Computed values

[r2SCAN] VRh [#65], -1% equibiaxial strain in (001): longest Rh bond length in the first coordination shell = 2.875 Å, out-of-plane strain ε_⊥ for the (001) orientation = 0.795 %
[r2SCAN] Co2RhNi2Al5 [#38], -1% equibiaxial strain in (010): longest Rh bond length in the first coordination shell = 2.897 Å, out-of-plane strain ε_⊥ for the (010) orientation = 0.590 %
[r2SCAN] MgRh6Pt [#12], at a pressure of 7.5 GPa: longest Rh bond length in the first coordination shell = 2.730 Å, (V − V_0)/V_0 = -2.908 %
[r2SCAN] Ca2RhZnO6 [#12], at a pressure of 2.5 GPa: longest Rh bond length in the first coordination shell = 1.921 Å, (V − V_0)/V_0 = -1.614 %